{"formula": "HfRh4In3", "sg": "I4/mmm, #139", "xc": "DFT (r2SCAN)", "interband ε2 (0.5 eV)": 24, "interband ε2 (0.75 eV)": 17, "interband ε2 (1 eV)": 22, "interband ε2 (1.25 eV)": 22, "interband ε2 (1.5 eV)": 17, "interband ε2 (2 eV)": 22}
{"formula": "TiNb2Ir9", "sg": "P4/mmm, #123", "xc": "DFT (r2SCAN)", "interband ε2 (3 eV)": 40, "interband ε2 (5 eV)": 12}